{"formula": "RuIr2NiAl4", "sg": "P4mm, No. 99", "xc": "HSE", "density of states within about 0.4 eV of the Fermi level [states/eV per atom]": 0.163}
{"formula": "MgSc4C2S", "sg": "P-6m2, No. 187", "xc": "HSE", "density of states within about 0.4 eV of the Fermi level [states/eV per atom]": 0.362}
{"formula": "TiPd7Cu4", "sg": "P-3m1, No. 164", "xc": "r²SCAN+SOC", "density of states within about 0.4 eV of the Fermi level [states/eV per atom]": 0.602}
{"formula": "B2CV6", "sg": "R-3, No. 148", "xc": "r²SCAN", "density of states within about 0.4 eV of the Fermi level [states/eV per atom]": 0.708}
{"formula": "Mn3Pd4Zn", "sg": "I4/mmm, No. 139", "case": "neutral vacancy on the Mn sublattice (VMn) (next to 4 Mn and 8 Pd), 32-atom supercell", "xc": "GGA-PBEsol", "density of states within about 0.4 eV of the Fermi level [states/eV per atom]": 0.406, "spin polarisation near the Fermi level [%]": -0.21, "net spin moment of the cell [μB]": 4.55, "largest spin moment on one atom [μB]": 3.945}
{"formula": "Y2Pt3AuAl4", "sg": "P-4m2, No. 115", "case": "neutral Au self-interstitial (Au_i), 30-atom supercell", "xc": "r²SCAN", "density of states within about 0.4 eV of the Fermi level [states/eV per atom]": 0.468}
{"formula": "ZrNiGa", "sg": "P-62m, No. 189", "case": "substitutional Y impurity at the Zr site (YZr), 1 out of 9", "xc": "HISS", "density of states within about 0.4 eV of the Fermi level [states/eV per atom]": 0.243}
{"formula": "LaVN2", "sg": "P31, No. 144", "xc": "HSE", "density of states within about 0.4 eV of the Fermi level [states/eV per atom]": 0.447}